Computed values

crystal, case, functional, remark, "formation energy of the most stable site plus percolation barrier for migration, charge +2 [eV]"
O vacancy in amorphous Ga–Zn–O with a cation ratio Ga:Zn of 2:1, "number of atoms: 168, sample index: 3, Fermi level: CBM, reference: ½O2", DD-PBE0, a learned potential made the glass; not checked against measurements, 6.15
oxygen vacancy in low-density amorphous InGaZnO4 (5.24 g/cm³), "number of atoms: 168, sample index: 1, Fermi level: CBM, reference: ½O2", HSE06 (relaxed in HSE06), a learned potential made the glass; not checked against measurements; corrected for the glass's own relaxation, 4.20